Computed values

We ran optB86b-vdW on r2SCAN geometries on solute Au atoms in tetragonal TiAl₃ (space group I4/mmm) (chemical potentials bounded by the elemental phases or spontaneous vacancy formation, competing compounds not considered) (remark: the same calculation in r2SCAN missed its lab check; this route is in doubt) and found that its activation energy for Al-vacancy-mediated diffusion at equilibrium under Ti-rich conditions, referenced to the most stable site is 2.79 eV and its equilibrium activation energy Q for diffusion via Al vacancies in the Al-rich limit, measured from its lowest-energy site is 3.52 eV.
We ran r2SCAN meta-GGA on solute Ge atoms in cubic Al₃Sc (space group Pm3̄m) (chemical potentials bounded by the elemental phases or spontaneous vacancy formation, competing compounds not considered) (remark: this method missed its lab check) and found that its equilibrium activation energy Q for diffusion via Al vacancies in the Al-rich limit, measured from its lowest-energy site is 2.45 eV and its activation energy for Al-vacancy-mediated diffusion at equilibrium under Sc-rich conditions, referenced to the most stable site is 1.79 eV.